Simulation summary

We ran r2SCAN meta-GGA on PdCd2In [P63/mmc] and found that its ρλ product along the least favorable axis is 21.8 ×10⁻¹⁶ Ω m².